Simulation summary

bare (111)-oriented nickel surface, ordered monolayer of the phosphonic acid C12H11O3P (R-PO(OH)2 → RPO3H* + ½ H2, R = biphenyl-4-yl), grafting density 3.21 molecules/nm², 1 per simulation cell | BEEF-vdW on rev-vdW-DF2 geometries (remark: not checked against measurements; uncertain by about 0.2 μB) | adsorption-induced change in the spin magnetic moment of the ferromagnetic slab: 0.3 μB per molecule
bare (0001)-oriented cobalt surface, ordered monolayer of the carboxylic acid C7H5F9O2 (R-COOH → RCOO* + ½ H2, R = 1H,1H,2H,2H-perfluorohexyl), grafting density 3.17 molecules/nm², 1 per simulation cell | r²SCAN+rVV10 on rev-vdW-DF2 geometries (remark: not checked against measurements; uncertain by about 0.2 μB) | adsorption-induced change in the spin magnetic moment of the ferromagnetic slab: 0.5 μB per molecule